formula  symmetry  method  energy above hull [meV/atom]  cohesive energy [eV/atom]  density [g/cm³]  formation energy with spin-orbit coupling [eV/atom]
TlCdBr3  Pnma, No. 62  r2SCAN+rVV10  0.0  2.66  6.28  -0.995